First-principles data

SbPbAsO6 in P312, (11-20) surface, 5.2 Å film / PBE / surface energy 0.53 J/m²
KNdO2 in R-3m, (11-20) facet, 7.2 Å slab / PBE / surface energy 0.75 J/m²
PtAu in R-3m, (10-10) facet, 5.7 Å slab / PBEsol / surface energy 1.63 J/m²
Cu2Zn in I4/mmm, (100) facet, 6.6 Å slab / PET-OMat-S (machine-learned potential) / surface energy 1.47 J/m²
FeCoB in Fmmm, (110) facet, 7.1 Å slab / PW91 (remark: doubtful: it includes the strain energy of another functional's geometry) / surface energy 2.46 J/m²
InGa2Al2Sb5 in R3m, (11-20) facet, 8.8 Å slab / PBE (remark: doubtful: it includes the strain energy of another functional's geometry) / surface energy 0.42 J/m²
zinc-blende InP in F-43m, (110) surface, 16.6 Å film / Vashishta (force field) / surface energy 0.60 J/m² [experiment: surface energy = 0.86 J/m² ((110) face, fracture surface energy)]
orthorhombic cadmium metastannate, (001) facet, 5.6 Å slab / LAK (remark: doubtful: it includes the strain energy of another functional's geometry) / surface energy 1.30 J/m²
GeSb2Te4 in R-3m, (10-11) surface, 11.0 Å film / PET-MAD-S 1.6 (machine-learned potential) / surface energy 0.22 J/m²
Fe3Ni2 in C2/m, (001) surface, 16.5 Å film / EAM (force field) / surface energy 1.94 J/m²
carborundum in R-3m, (11-20) facet, 10.8 Å slab / PBE / surface energy 2.39 J/m² [experiment: SiC (phase not stated): mean surface energy = 2.8 J/m² (ceramic)]
delta-Ni2Al3 in P-3m1, (10-10) surface, 10.5 Å film / PBE / surface energy 2.16 J/m²
tantalum metal in Im-3m, (110) facet, 11.6 Å slab / spline MEAM (force field) / surface energy 2.75 J/m² [experiment: Ta (Im-3m): mean surface energy = 2.5 J/m² (at the melting point)]
B20 nickel monosilicide, (001) facet, 4.5 Å slab / PBE (remark: doubtful: it includes the strain energy of another functional's geometry) / surface energy 0.92 J/m²
ilmenite-type magnesium metastannate in R-3, (0001) facet, 14.1 Å slab / SevenNet-l3i5 (machine-learned potential) / surface energy 0.84 J/m²
rock salt niobium(IV) carbide in Fm-3m, (001) facet, 9.0 Å slab / PBEsol (remark: doubtful: it includes the strain energy of another functional's geometry) / surface energy 1.72 J/m² [experiment: NbC (Fm-3m): mean surface energy = 2.35 J/m²]